Task: estimate the r2SCAN result for a perfect crystal of fcc Cu (uniaxial tensile strain perpendicular to (117) at 0 K, no Poisson contraction or shear, minimal cell precluding slip, positive in tension).
Answer: normal stress under 18% tensile strain 21.9 GPa, normal stress under 21% tensile strain 23.5 GPa, normal stress under 24% tensile strain 24.5 GPa, normal stress under 27% tensile strain 25.1 GPa, normal stress under 30% tensile strain 25.3 GPa and normal stress under 33% tensile strain 25.3 GPa